Calculated properties

- Rh3NiV2(110) slab (space group Cmmm), outermost layer Rh, subsurface V, Rh and V: r2SCAN WF 4.34 eV
- AlIn7P8 (space group F-43m), P on the Al site (P(Al)): r2SCAN+rVV10 with HSE06 band edges zero-phonon energy for hole capture at a centre of charge 0 0.95 eV, lattice relaxation energy for hole capture by the 0 charge state 0.21 eV, average vibrational quantum for hole capture by a center of charge 0 29 meV, lower limit of the Huang-Rhys parameter for hole capture at q = 0 7.2, classical barrier ΔEb for non-radiative hole capture in the 0 charge state 0.67 eV, vertical emission energy for radiative hole capture by the 0 state 0.75 eV